Computed values

* indium gallium oxide (amorphous, 2 In per 1 Ga), O atom (bonded to 3 In; 2.48 Å from the defect) at interstitial H (charge -1; as H on metal; nearest metals In at 1.8 Å, In at 1.9 Å, In at 2.9 Å, In at 3.0 Å and Ga at 3.7 Å): r2SCAN (remark: not checked against measurements; a learned potential made the glass; usually not the lowest form at this charge; without the cell's charged background, about 0.2 eV higher per unit of positive charge; with the core hole its sign may differ) O 1s XPS binding energy shift (initial-state approximation) referenced to the mean of all O sites in the defect-free film -0.66 eV, O 1s BE shift (initial state only, same atom, defective minus pristine) -0.24 eV
* amorphous InGaZnO_x (In/Ga/Zn molar ratio 1/4/1), O atom (bonded to 1 In and 2 Ga; 2.69 Å from the defect) at an O vacancy with one H 2.0 Å away (charge -1; as H on metal; the missing O was bonded to 1 In and 2 Ga; the metals nearest to the vacant site are Ga at 1.5 Å, In at 1.6 Å, Ga at 2.3 Å, Ga at 3.3 Å and Zn at 3.6 Å): r2SCAN (remark: not checked against measurements; a learned potential made the glass; metals trap two of the electrons, and in HSE06 such forms are almost never as stable as charge +1; without the cell's charged background, about 0.2 eV higher per unit of positive charge; with the core hole its sign may differ) O 1s XPS binding energy shift (initial-state approximation) referenced to the mean of all O sites in the defect-free film 0.17 eV, O 1s BE shift (initial state only, same atom, defective minus pristine) -0.08 eV
* indium zinc oxide (amorphous, 1 In per 2 Zn), O atom (bonded to 2 In and 2 Zn; 2.98 Å from the defect) at interstitial H (charge -1; as H on metal; nearest metals Zn at 1.6 Å, In at 1.8 Å, Zn at 2.4 Å, Zn at 2.9 Å and Zn at 3.1 Å): r2SCAN (remark: not checked against measurements; a learned potential made the glass; usually not the lowest form at this charge; without the cell's charged background, about 0.2 eV higher per unit of positive charge; with the core hole its sign may differ) O 1s XPS binding energy shift (initial-state approximation) referenced to the mean of all O sites in the defect-free film -0.29 eV, O 1s BE shift (initial state only, same atom, defective minus pristine) -0.17 eV
* indium gallium oxide (amorphous, 1 In per 5 Ga), O atom (bonded to 2 Ga; 2.85 Å from the defect) at an O vacancy holding one H (charge -1; as H on metal; the missing O was bonded to 3 Ga; nearest metals Ga at 1.8 Å, Ga at 1.8 Å, Ga at 2.0 Å, Ga at 3.3 Å and Ga at 3.6 Å): r2SCAN (remark: not checked against measurements; a learned potential made the glass; metals trap two of the electrons, and in HSE06 such forms are almost never as stable as charge +1; without the cell's charged background, about 0.2 eV higher per unit of positive charge; with the core hole its sign may differ) O 1s XPS binding energy shift (initial-state approximation) referenced to the mean of all O sites in the defect-free film -0.71 eV, O 1s BE shift (initial state only, same atom, defective minus pristine) 0.08 eV